Computed values

[transition-state theory with Eckart tunneling on ωB97M-V//ωB97X-D3(BJ) (ωB97X-V for some structures)] oxidative addition reaction Ru(C6H6) + H2O → RuH(C6H6)(OH) in the gas phase (remark: this method missed its lab check on rates; needs a change of spin, so may be far slower; may be far slower at low pressure): base-10 logarithm of the high-pressure-limit probability of reaction per collision on the singlet potential energy surface at 100 °C = -8.4, base-10 logarithm of the high-pressure-limit probability of reaction per collision on the singlet potential energy surface at 200 °C = -7.5, base-10 logarithm of the high-pressure-limit probability of reaction per collision on the singlet potential energy surface at 300 °C = -6.9, base-10 logarithm of the high-pressure-limit probability of reaction per collision on the singlet potential energy surface at 400 °C = -6.4
[ωB97M-V//ωB97X-D3(BJ)] gaseous Y(EtCp)2, name: bis(ethylcyclopentadienyl)yttrium: ΔE for cation relaxation from the neutral equilibrium structure to a rearranged structure = -0.38 eV